Simulation summary

Compound	Space group	System	Method	Remark	Seebeck coefficient (1e+18 cm⁻³ doping, 900 K) [μV/K]	Seebeck coefficient (1e+19 cm⁻³ doping, 900 K) [μV/K]
ordered Ba1.5Sr0.5Sn	Ibam	holes	r²SCAN+SOC	The undoped crystal's own electrons and holes change the coefficient by 10 μV/K or more up to 10¹⁸ per cm³ at 300 K, up to 10¹⁹ at 600 K and up to 10²⁰ at 900 K, and the second set's often at heavier doping and lower temperature too. Those values hang on the gap, and on giving electrons and holes the same relaxation time. r2SCAN usually makes a gap too narrow	14	55